Computed values

crystal & space group & system & functional & remark & result \\
\hline
amorphous InGaZnO4 & - & O atom (bonded to 1 In and 3 Zn; 3.54 Å from the defect) at interstitial H (charge -1; as a hydroxyl; nearest metals Zn at 2.3 Å, In at 2.4 Å, Zn at 2.4 Å, Zn at 2.5 Å and Zn at 2.8 Å) & r²SCAN & not checked against measurements; a learned potential made the glass; it may ionize in a larger cell; metals trap two of the electrons, and in HSE06 such forms are almost never as stable as charge +1; includes a lasting rearrangement of the glass; without the cell's charged background, about 0.2 eV higher per unit of positive charge; with the core hole its sign may differ & initial-state oxygen 1s core-electron binding energy minus its mean value in the film without defects -0.20 eV; O 1s BE shift (initial state only, same atom, defective minus pristine) 0.12 eV \\
a-Al$_{2}$O$_{3}$ functionalized with OH at 7.2 groups/nm² & - & F atom (bonded to B; accepting an H bond from O; one of 3 alike) of intact adsorbed BF3, adsorbed at a surface density of 0.90 × 10¹⁴ per cm² & HSE06 ΔSCF on r2SCAN+rVV10 geometries & not checked against measurements; one small patch, and a learned potential made the glass; the surface is metastable, as it has a lower form; a bond of the surface opens & chemical shift ΔE$_{b}$ of the fluorine 1s binding energy relative to fluorine bonded to boron in BF$_{3}$ vapour -3.52 eV \\
clean Ru(0001) surface & - & reaction Hf(NMe2)4 → Hf(NMe2)3* + NMe2* (Hf(NMe2)4 = tetrakis(dimethylamido)hafnium) at a full inhibitor layer of diethyl sulfide (bound by Et2S → C2H5S* + C2H5*; 2.5 per nm²), 1.57 nm² of surface per supercell & optB88-vdW//r2SCAN+rVV10 & not checked against measurements; a product has no bond to the surface, and might desorb; includes a rearrangement of the surface; the inhibitors move aside, over an unknown barrier & reaction energy from the separated reactants to the adsorbed products -0.20 eV \\
Hf(OMe)4 adsorbed on dried amorphous SiO2, with strained, exposed Si and 1.4 free OH per nm² & - & coverage 0.69 per nm², intact & r2SCAN+rVV10 & one small patch, and a learned potential made the glass; the surface is metastable, as it has a lower form; at best metastable, as a reacted form is lower in r2SCAN+rVV10 & d$_{min}$(Hf_ads-O_surf) 2.07 Å; d$_{min}$(O_ads-Si_surf) 1.75 Å; largest change in hafnium-oxygen bond length on adsorption 0.227 Å; largest change in carbon-oxygen bond length on adsorption 0.050 Å \\
bare NiSi(010), in the setting Pnma, whose b is the shortest axis & - & surface Si atom (bonded to H, 4 Ni and Si, and to Al of the adsorbate; 0.1 Å below the adsorbate-free surface's top heavy atom) beside intact adsorbed AlH3(NMe3), coverage 0.89 per nm² & PBEsol ΔSCF on r2SCAN+rVV10 geometries & its lab check passed, but had no case like this; the thin slab distorts; the surface is metastable, as it has a lower form; at best metastable, as a reacted form is lower & binding energy E$_{b}$ of the silicon 2p3/2 level with respect to the Fermi energy after calibration to one experimental line 99.90 eV; Si 2p3/2 relative binding energy (substrate line set to zero) 0.13 eV \\
H-covered Si(001)-2×1, strained by −3.0% in its plane & - & reaction SiH4(g) + H* → SiH3* + H2(g) (exchange with a surface group; the molecule's Si atom gives one of its own H atoms to the leaving group, and takes the surface's) at a surface Si atom, 2.22 nm² cell & transition-state theory on r2SCAN+rVV10 & not checked against measurements & decadic logarithm of the rate per available site in 1/s, from the gas phase over the barrier, at 1 Torr and 400 °C -11.1; decadic logarithm of the rate per available site in 1/s, from the gas phase over the barrier, at 1 Torr and 600 °C -7.2; decadic logarithm of the rate per available site in 1/s, from the gas phase over the barrier, at 1 Torr and 800 °C -4.7; decadic logarithm of the rate per available site in 1/s, from the gas phase over the barrier, at 1 Torr and 1000 °C -2.9 \\
a parallel bilayer of MoS2 in AbA BcB stacking & - & at -4% biaxial strain, sites lettered from the bottom, anions in capitals & rev-vdW-DF2 & not checked against measurements & VBM relative to the vacuum level above -5.990 eV; CBM energy referenced to the top-surface vacuum level -4.551 eV \\
Co & P6$_{3}$/mmc & under [0001] uniaxial compressive stress & GGA-PBEsol & - & (V − V$_{0}$)/V$_{0}$ at 12% strain in compression -4.5 %; (V − V$_{0}$)/V$_{0}$ at 14% strain in compression -4.4 %; (V − V$_{0}$)/V$_{0}$ at 16% strain in compression -3.6 %; (V − V$_{0}$)/V$_{0}$ at 17% strain in compression -3.0 %; (V − V$_{0}$)/V$_{0}$ at 18% strain in compression -1.8 % \\
TS geometry for migration of atomic carbon into the CoSi(100) surface terminated by both Co and Si & - & C areal density 1.3 nm⁻², path endpoints: lowest-energy subsurface sites ≤ 2.15 Å and 2.15–4.3 Å deep & rev-vdW-DF2 & - & frozen-host vibration frequency of the carbon atom for the softer of its two modes transverse to the path 470 1/cm; upper transverse-mode frequency of carbon in the rigid-lattice approximation 650 1/cm \\
the reaction SiF2N(CH3)2* → N(CH3)2* + SiF2* on Si-terminated PtSi(011) (axes b < a < c) & - & - & optB88-vdW//rev-vdW-DF2 & not checked against measurements & reaction energy at infinite separation of the adsorbed species 0.22 eV \\
amorphous In-Ga-Zn oxide (In:Ga:Zn = 5:1:3) & - & Zn atom (bonded to 4 O at 1.91 to 2.02 Å), defect-free, quenched sample 1 & r2SCAN with semicore states & such values missed their lab check; a learned potential made the glass & ⁶⁷Zn quadrupolar coupling constant C_Q 24.6 MHz \\
O vacancy with added NH near the a-Al$_{2}$O$_{3}$/a-InGaZnO$_{4}$ interface & - & distance from interface 1 into the amorphous InGaZnO$_{4}$: 2.4 Å & HSE & one site in one model; a metastable level; this method missed its lab check & +2/+1 trap level above the valence band edge of amorphous InGaZnO$_{4}$ 1.35 eV \\